Simulation summary

crystal & symmetry & case & functional & remark & result \\
\hline
Si(001)-2×1 with all other surface sites capped by H & - & band of the antisymmetric C-H stretch of CH3 bonded to Si (2 modes per cell) at the reacting site after the step SiH3CH3(g) → SiH3* + CH3* (at the two atoms of one dimer (bare Si and bare Si)), 2.4 nm² cell & r2SCAN+rVV10 & not checked against measurements; the product may have lower forms & IR intensity per cell from the dynamic dipole normal to the surface 0.2 km/mol \\
H-covered diamond(111) & - & neutral P atom on C's site, 0.88 nm² cell & r2SCAN+rVV10 & a carrier lies partly on the slab's underside; its k-points omit Γ, so the gap may be too wide & HOMO energy of the slab with P in the top atomic layer vs. vacuum -3.04 eV; LUMO level of the slab with P in atomic layer 1 (vacuum level = 0) -1.33 eV; highest occupied level of the slab (with P in the top atomic layer, without that site's H, relative to vacuum) -3.98 eV; lowest unoccupied level of the slab (with P in the top atomic layer, without that site's H, relative to vacuum) -0.81 eV \\
NbN & Fm-3m & under a constant hydrostatic pressure of 8 GPa, in tension along [111], other stresses relaxed, stress and strain counted from the hydrostatic state & r2SCAN & in r2SCAN the structure is unstable, or nearly so, even before it's strained & shortest interatomic distance d(Nb–N) at the highest stress for pairs that were neighbours before straining 2.54 Å; d_max(Nb–N) at peak stress over pairs that are neighbors at zero strain 2.54 Å \\
monoclinic HfO2 & P21/c & La on Hf's site next to Y on Hf's site, charge -1, spin 1/2, about C1 symmetry, nucleus: Hf with 7 O at 2.03 to 2.30 Å, 4.0 Å from the atom with the most spin & DD-PBE0 on HSE06 geometries & this charge is never the stable one & site spin magnetisation (Voronoi-cell integration) 0.006 electrons \\
F on O's site in amorphous Ga-Zn oxide (Ga:Zn = 5:1) & - & at an O site originally bonded to Ga at 1.85 Å, Ga at 1.86 Å, Ga at 1.96 Å & r2SCAN & a learned potential made the glass; not checked against measurements; one site in one model; one of its charges may have a lower form; may include the glass's own relaxation; includes a lasting rearrangement of the glass & (+/-) defect level below the bottom of the conduction band -0.63 eV \\
H-saturated diamond(111) at one H per top C atom & - & reaction C-H* + ZnEt2 → C-ZnEt* + C2H6 (ligand exchange on a hydrogen-ended surface), 0.88 nm² cell & rev-vdW-DF2//r2SCAN+rVV10 & not checked against measurements & ΔE_ads before reaction (negative if bound) -0.41 eV; ΔE_rxn from the separated reactants to the separated products -0.15 eV; E(adsorbed products) − E(separated reactants), before desorption -0.37 eV; desorption energy of the volatile product 0.21 eV \\
amorphous indium-gallium oxide (1:2 In:Ga) & - & O atom (neighbours Ga at 1.83 Å (which has 4 O), Ga at 1.93 Å (4 O), Ga at 1.94 Å (5 O)), defect-free, quenched sample 6, 1 eV broadening, energy scale calibrated to ZnO's measured peak & LAK with a full core hole on r2SCAN geometries & not checked against measurements; a learned potential made the glass & O K-edge absorption cross section at the 1st of 3 peaks 1.24 Mb; O K-edge absorption cross section at the 2nd of 3 peaks 0.91 Mb; O K-edge NEXAFS cross section at the 3rd of 3 maxima 0.32 Mb \\
single yttrium atom on the (110) face of tungsten & - & - & RPBE & the same calculation in r2SCAN+rVV10 missed its lab check on barriers & adatom migration barrier for hopping in the most favourable direction 0.286 eV \\